Simulation summary

Hf(NEt2)4 adsorbed on amorphous SiO2 with 4.1 OH per nm², coverage 0.34 per nm², intact by r²SCAN+rVV10 (remark: one small patch, and a learned potential made the glass; the surface is metastable, as it has a lower form; at best metastable, as a reacted form is lower in r2SCAN+rVV10) => net QTAIM charge of the adsorbate 0.18 e, ΔE_vac on adsorption -0.46 eV
stepped Cl-covered Si(001)-(2×1) with SB steps of the rebonded type, reaction Ge2H6(g) + Cl* → GeH3* + GeH3Cl(g) (exchange with a surface group; the two bonds swap partners) at a surface Si atom that is rebonded to a step, 4.73 nm² cell by r²SCAN+rVV10 => ZPE contribution to the surface reaction barrier E_a, referenced to the adsorbed reactant -0.04 eV, ΔZPE of the transition state relative to the separated reactants -0.01 eV, zero-point vibrational contribution to ΔE_ads in the pre-reaction state 0.02 eV